- YTe3 [Cmcm], (010) surface: r²SCAN+D4 E_surf 0.15 J/m2